Ba4Nb3O10 in I4/mmm; r2SCAN meta-GGA; magnetic moment per atom 0.0 μB/atom
Ti4NbTe8 in #8; r²SCAN+rVV10 (remark: the magnetic order is undecided); magnetic moment per atom 0.2 μB/atom
NaCaP in #216; r²SCAN+rVV10; magnetic moment per atom 0.0 μB/atom
Y3CdN in #221; r2SCAN meta-GGA; magnetic moment per atom 0.0 μB/atom
Ni6AlSn in #225; r2SCAN meta-GGA; magnetic moment per atom 0.1 μB/atom
MnCo2Ga4 in #123; r2SCAN meta-GGA (remark: the magnetic order is undecided); magnetic moment per atom 0.0 μB/atom
Sr2V3O9 in #9; r²SCAN+U; magnetic moment per atom 0.0 μB/atom
AlHf4N3 in #194; r2SCAN meta-GGA; magnetic moment per atom 0.0 μB/atom
Mn3Os5 in #65; r2SCAN meta-GGA; magnetic moment per atom 0.1 μB/atom
FeNi8 in #139; r2SCAN meta-GGA; magnetic moment per atom 1.0 μB/atom
Nb2FeAl3 in P63/mmc; r2SCAN meta-GGA; magnetic moment per atom 0.0 μB/atom
MgFeGe2O6 in C2/c; r²SCAN+U; magnetic moment per atom 0.0 μB/atom
DyAuSn in #186; r2SCAN meta-GGA (remark: 4f moments left out); magnetic moment per atom 0.0 μB/atom
V5Ga2C3 in #166; r2SCAN meta-GGA; magnetic moment per atom 0.0 μB/atom
ZnGa2GeN4 in #121; r2SCAN meta-GGA; magnetic moment per atom 0.0 μB/atom
LiVMoO6 in #8; r2SCAN meta-GGA; magnetic moment per atom 0.0 μB/atom